Calculated properties

Ag1 Cu1 (Pmma, orthorhombic) / HISS (remark: doubtful) / Fermi velocity averaged over the Fermi surface 13.60 10⁵ m/s
α-tantalum hemicarbide (P-3m1, trigonal), +2.25% shear, axes [1-100] and [0001] / DFT (PBEsol) / Fermi velocity averaged over the Fermi surface 4.030 10⁵ m/s / E_strain 2.749 meV/atom / τ_shear 2.737 GPa
LaBi (P4/mmm), at 4.5 GPa / DFT (r2SCAN) (remark: doubtful) / Fermi velocity averaged over the Fermi surface 3.830 10⁵ m/s
Au1 Ga1 (P21/m, monoclinic) / DFT (r2SCAN) (remark: doubtful) / Fermi velocity averaged over the Fermi surface 9.671 10⁵ m/s
Rh1 Ta1 (Cmmm, orthorhombic) / SOGGA / Fermi velocity averaged over the Fermi surface 4.364 10⁵ m/s
TlSb2 (P6/mmm) / DFT (r2SCAN) (remark: doubtful) / Fermi velocity averaged over the Fermi surface 10.26 10⁵ m/s
C1 V2 (P-3m1, trigonal), (11-20) in-plane biaxial strain of -1% / v2-sregTM / Fermi velocity averaged over the Fermi surface 2.287 10⁵ m/s
Ag2 Au1 Ni1 (P4/mmm, tetragonal) / DFT (LDA) / Fermi velocity averaged over the Fermi surface 4.854 10⁵ m/s
Cu1 Ga1 Ni2 (P4/mmm, tetragonal) / WC (remark: doubtful) / Fermi velocity averaged over the Fermi surface 3.803 10⁵ m/s
γ-ZrH (P42/mmc), +1.6% biaxial strain in the (001) plane / DFT (r2SCAN) (remark: doubtful) / Fermi velocity averaged over the Fermi surface 3.418 10⁵ m/s
In2Bi (Fm-3m) / DFT (r2SCAN) (remark: doubtful) / Fermi velocity averaged over the Fermi surface 5.647 10⁵ m/s
CsCl-type MnPd, -3% biaxial strain in (111), no Poisson relaxation / WC (remark: not the ground state; doubtful) / Fermi velocity averaged over the Fermi surface 4.699 10⁵ m/s